Compound & Space group & Case & Method & ΔE$_{sub}$ [eV] \\
\hline
HfMoCN & P31m & In substituting for Mo (3-fold site), 1 in 9 & HSE & 1.57 \\